TM predicts that In₄Ag₂PdLa [R-3m] has a density of states within about 0.4 eV of the Fermi level of 0.422 states/eV per atom. HSE predicts that a substitutional Ge impurity at the N site (Ge_N) (5-fold site) in K₂BC₃N₃ [Fdd2] (1-in-12 replacement) has a computed widest gap near the Fermi level of 1.198 eV, a computed gap between filled and empty levels of 1.198 eV, a net spin moment of the cell of 1 μB and a largest spin moment on one atom of 0.095 μB. HSE predicts that the (110) surface of TaWGe2Si2 [P4/mmm] (6.9 Å film) has a density of states within about 0.2 eV of the Fermi level of 0.573 states/eV per atom. HSE predicts that MoPAs(110) [C2/m] (d_slab = 8.9 Å) has a computed band gap of 0.0 eV. GGA-PBEsol gives NiRhLaSi₂ [I-4m2] a formation energy of -0.9 eV per atom. PET-OMat-S (machine-learned potential) predicts that Ge₃Te₄ [C2/m] has a volume of 29 Å³ per atom. GGA-PBEsol predicts that MnKSbI₆ [P312] has a lattice constant a of 7.560 Å and a lattice constant c of 7.556 Å. r²SCAN gives Zr substituting for Sc in ScPtGa [Pnma] (1 in 8) a substitution energy of 0.4 eV. SOGGA gives SnZnYb(10-10) [P6₃mc] (d_slab = 11.9 Å) (remark: doubtful) a density of states within about 0.2 eV of the Fermi level of 0.463 states/eV per atom. HSE predicts that Co₅Fe(110) [P4/mmm] (d_slab = 5.2 Å) has a computed band gap of 0.0 eV. HSE gives ordered In₀.₂₅Al₀.₇₅Sb [Cm] a computed band gap of 1.5 eV. SOGGA gives a substitutional Hf impurity at the Zr site (Hf_Zr) (next to 3 Si and 4 Zn) in ZnZr₂Si [C2] (1-in-14 replacement) a density of states within about 0.4 eV of the Fermi level of 0.653 states/eV per atom. MACE-MPA-0 (machine-learned potential) predicts that Np₃YH₈ [Pm-3m] has a bulk modulus of 69 GPa. HSE predicts that ZrAuIn [F-43m] has a computed widest gap near the Fermi level of 0.693 eV and a computed gap between filled and empty levels of 0.693 eV. MACE-MPA-0 (machine-learned potential) gives IrSrSi(100) [P4/nmm] (d_slab = 8.2 Å) a surface energy of 1.0 J/m². GW (G0W0 from r2SCAN) predicts that a two-dimensional (2D) nanosheet of PtS₂Cl₂ [C2/m] (number of layers: 2) has a computed smallest direct gap of 1.947 eV.